Computed values

According to r2SCAN on r2SCAN+rVV10 geometries, one Xe atom in GeSe<sub>2</sub> (amorphous) (one amorphous cell, at the diffusion path's bottleneck, nearest atom 2.23 Å from its center in the gas-free matrix, minimum penetrant–matrix distance Xe–Se 3.33 Å) (remark: not checked against measurements; a learned potential made the glass; what the saddle joins is unconfirmed; counted from a lower form of the glass; the top is approximate, as no saddle converged) has an overall permeation barrier along the optimal minimum-energy path (MEP) through the glass, referenced to the isolated gas species of 2.02 eV and a diffusion energy barrier ΔE<sub>diff</sub> (top of the easiest pathway through the glass, with the lowest-energy site as zero) of 1.82 eV.